Calculated properties

pristine C54-TiSi2(001), MoOF4 adsorbed, 1.57 nm² surface unit cell by transition-state theory on rev-vdW-DF2//r2SCAN+rVV10 (remark: not checked against measurements; a lower, reacted state exists; the slab has a lower form) → Arrhenius desorption activation energy of the intact molecule at 250 °C 2.37 eV, log10 of the rate constant for non-dissociative desorption in s⁻¹ at 150 °C -11.7, log10 of the rate constant for non-dissociative desorption in s⁻¹ at 250 °C -6.2, log10 of the rate constant for non-dissociative desorption in s⁻¹ at 350 °C -2.6, log10 of the rate constant for non-dissociative desorption in s⁻¹ at 450 °C 0.0
isolated slab with 6 metal-atom layers built from bulk P42/nmc ZrO2 in the (001) orientation, indexing cell: 3.6 × 3.6 × 5.2 Å, surface substitution: O → 2 Cl, count on each face: 1 per 26 Å² cell by r2SCAN+rVV10 (remark: not checked against measurements; it may have no barrier to the lower form; only metastable) → average bond length in cation layer 1 from the surface (averaged over both surfaces) 2.188 Å, average bond length in cation layer 2 from the surface (averaged over both surfaces) 2.163 Å, average bond length in cation layer 3 from the surface (averaged over both surfaces) 2.166 Å
Ta in Im-3m, Mg_Ta defect by PBEsol + defect scattering theory → dilute-limit defect resistivity per at.% 4.99 μΩ cm per at.%
a free-standing (101) film of 8 cation layers cut from polar orthorhombic (Pca21) HfO2, polar axis c, with 3 HF taken up on each face per 36 Å² cell by r2SCAN+rVV10 (remark: not checked against measurements; it may have no barrier to the lower form; only metastable) → effective CN in cation plane 1, counted from the surface toward which the polarization points 6.2, effective CN in cation plane 2, counted from the surface toward which the polarization points 6.8, effective CN in cation plane 3, counted from the surface toward which the polarization points 6.7, effective CN in cation plane 4, counted from the surface toward which the polarization points 6.6, effective CN in cation plane 5, counted from the surface toward which the polarization points 6.5, effective CN in cation plane 6, counted from the surface toward which the polarization points 6.1
t-Hf0.5Zr0.5O2 (space group P42/nmc) co-doped with 3.12% La and 3.12% Sc on cation sites plus 1.56% compensating V_O per O site, cell and ions relaxed to zero stress, single Hf15Zr15LaScO63 SQS cell by r2SCAN+rVV10 (remark: the tetragonal cell is distorted, and is tetragonal only on average) → effective coordination of Sc atoms 6.2, mean bond length around Sc 2.151 Å, effective coordination of O atoms 3.4, mean bond length around O 2.145 Å
CCHCHCHCC adsorbate on the silicon-terminated (112) face of tetragonal-phase WSi2 by rev-vdW-DF2 → adsorbate net charge from Bader charge analysis -3.70 e, ΔΦ_ads at an area of 1.24 nm² per adsorbate -0.39 eV, highest-frequency harmonic mode of the adsorbate 3030 cm^-1
gas-phase dissociative electron attachment e⁻ + ZrCpF → ZrF⁻ + Cp by CCSD(T)//ωB97X-D3(BJ) (remark: not checked against measurements) → thermodynamic threshold (T = 0 K) 3.82 eV
H-terminated Si(001)-(2×1), reaction SiCl2(g) + H* → SiHCl2* (insertion in a surface bond) at a surface Ge atom next to Ge, surface cell area 2.36 nm² by r2SCAN+rVV10 → change in activation energy on including ZPE, with the adsorbed state as the initial state -0.02 eV, zero-point correction to ETS, with the separated reactants as the zero of energy 0.00 eV, ΔZPE_ads before reaction 0.02 eV, zero-point correction to ΔE_rxn, from the separated reactants to the product 0.08 eV
isolated neutral C–S diatomic system, head-on approach along the lowest potential curve found, at the stated c.m. energy by scalar-relativistic ωB97M-V (remark: not checked against measurements) → minimum approach distance at an energy of 1000 eV 0.3022 Å
rutile-type TiO2 with 1 substitutional In on the Ti sublattice and 1 interstitial Li per 8-formula-unit cell, lowest-energy configuration found, relaxed to zero stress, space group P1, ideal rutile axes with a ≤ b, single domain at 0 K and constant strain by r2SCAN+rVV10 with PBEsol's Born charges and ε∞ (remark: this method missed its lab check; functionals disagree on how polar it is; the cell is polar, so this may be a frozen ferroelectric's response; undoped rutile TiO2 comes out much too soft) → large-signal permittivity along c over ±1 MV/cm 101, induced polarization P_ind at E = 1 MV/cm (along c, stiffer polarity) 7.88 μC/cm², dielectric energy density at 1 MV/cm along the stiffer of the ±c directions 3.81 J/cm³, field-induced polarisation along c at 1 MV/cm, softer sense 9.84 μC/cm², U_stored (E = 1 MV/cm, E ∥ c, softer polarity) 5.11 J/cm³
gaseous GeEt3Cl⁺, doublet, cation of: chlorotriethylgermane by ωB97X-D3(BJ) → minimum Ge–C distance between central atom and ligand 1.929 Å, longest Ge–C distance from the central atom to a ligand 2.256 Å, r(Ge-Cl) 2.108 Å, minimum C-Ge-C angle 102 degrees, ∠(C–Ge–C)_max 125 degrees, smallest angle subtended at germanium by its carbon and chlorine neighbours 98 degrees
diamond cubic Si in Fd-3m, Nb_Si defect, charge 0, spin 1/2, about D2d symmetry, nucleus: Nb with 4 Si at 2.51 to 2.52 Å, part of the defect and with the most spin by PBEsol on HSE06 geometries (remark: transition-metal guests' couplings missed their lab check; much of the isotropic part may be the PAW potential's error; the PAW potential put a test molecule's isotropic part far off; the orbital term is left out, and may be large) → ⁹³Nb Fermi contact hyperfine coupling a_iso 21.5 MHz
regular Sn-Al bond with added H near the interface of amorphous Al2O3 on SnO(001), 0.7 Å from interface 1 on the SnO side by HISS (remark: one site in one model; shallow levels aren't counted; the passivant doesn't stay bonded at the defect; the defect moves or rebonds away from this site) → stable charge state q for EF anywhere in the SnO band gap 1 e
gaseous TaH2Cl2⁻, triplet, anion of: dichlorodihydridotantalum by ωB97X-D3(BJ) → centre-to-ligand Ta–H distance 1.810 Å, centre-to-ligand Ta–Cl distance 2.391 Å, bond angle ∠(Cl–Ta–Cl) 114 degrees, Cl–Ta–H valence angle 110 degrees, bond angle ∠(H–Ta–H) 103 degrees
magnesium cluster (n = 4) on a bare alpha-phase Al2O3(0001) substrate, most stable configuration found, no reaction with the surface by rev-vdW-DF2 (remark: the same calculation in r2SCAN+rVV10 missed its lab check; the flat form isn't level) → Eb = [n E_adatom/slab − E_cluster/slab − (n − 1) E_slab]/n 0.20 eV, energy to remove one atom from the cluster as an isolated adatom -0.08 eV, formation energy per atom relative to the bulk metal -0.06 eV, binding energy per atom relative to free atoms (positive = bound) 1.43 eV, binding energy relative to separate adsorbed clusters of 2 and 2 atoms (positive if bound) 1.08 eV
chromium-doped wurtzite AlN (16.7% of cation sites), stress-free, single Al40Cr8N48 special quasirandom structure, lowest-barrier path found without constraints for polarization reversal in 48 formula units by LDA (remark: not checked against measurements; an electronic state is unsure) → ferroelectric switching energy barrier 78.9 meV per formula unit